Calculated properties

compound; symmetry; theory; result
La4PdPt2; C2/m; r2SCAN meta-GGA; "L* 76; CIELAB a* (+ red, − green) -1; colour coordinate b* 10; CIELAB chroma 10"
PrNiZn; #189; r2SCAN meta-GGA; "average Pr Bader charge 1.29 e; average Ni Bader charge -0.97 e; average Zn Bader charge -0.32 e"
Ti6SnSb; #38; r2SCAN meta-GGA; net magnetization 0.0 μ_B/atom
Rb2CuAgH4; #70; HSE06 hybrid DFT; calculated band-gap energy 2.5 eV
SrAu4As2; P42/mnm; r2SCAN meta-GGA; DOS at the Fermi level (SOC included) 0.30 per eV per atom
Y2Sc3; I4/mmm; r2SCAN meta-GGA; "mean Bader atomic volume of yttrium 29.9 Å3; mean Bader atomic volume of scandium 25.6 Å3"
YMn2CP; Cmcm; r2SCAN meta-GGA; E_f -0.7 eV atom⁻¹
Sr3La3ScTe8; #166; r²SCAN+rVV10; "imaginary part of the interband dielectric function at 0.5 eV 4.4; imaginary part of the interband dielectric function at 0.75 eV 1.5; imaginary part of the interband dielectric function at 1 eV 0.74; imaginary part of the interband dielectric function at 1.25 eV 0.61; imaginary part of the interband dielectric function at 1.5 eV 1.5; imaginary part of the interband dielectric function at 2 eV 0.54"
zirconium(IV) oxide (ZrO2); #29; r2SCAN meta-GGA; "electron m* (∥ c) 1.3 m₀; electron effective mass along [010] 3.6 m₀; me* along a 4.3 m₀"
CaScBi; I4/mmm; r²SCAN+rVV10; "ρ × λ (worst axis) 116 ×10⁻¹⁶ Ω m²; charge-current spin polarization Pj 46 %"
CN3SO2F3; P21/c; r²SCAN+rVV10; "number of electrons in occupied 2p states per C atom 1.4; C 2p-band center vs. VBM (occupied states) -7.55 eV; number of electrons in occupied 2p states per N atom 3.0; N 2p-band center vs. VBM (occupied states) -3.94 eV; number of electrons in occupied 3p states per S atom 1.7; S 3p-band center vs. VBM (occupied states) -6.22 eV"
Na6ZnF8; #225; r2SCAN meta-GGA; "dE_g/dP 72.2 meV/GPa; calculated hydrostatic deformation potential of the gap (dE_g/dlnV) -3.48 eV; calculated rate of change of the minimum vertical gap with the natural logarithm of volume -3.49 eV; bulk modulus 48.3 GPa"